{"formula": "B1 N1", "sg": "F-43m, no. 216", "case": "knocked-on boron atom, T = 0 K, N = 184 atoms, CN = 4 (N), PKA direction [1 1 0.17], 28° off the PKA→N bond vector, impact parameter b = 0.3 Å to B 2.5 Å ahead", "xc": "r2SCAN molecular dynamics", "remark": "not checked against measurements", "energy stored in the relaxed damage (after a recoil of 51.4 eV) [eV]": 14.17}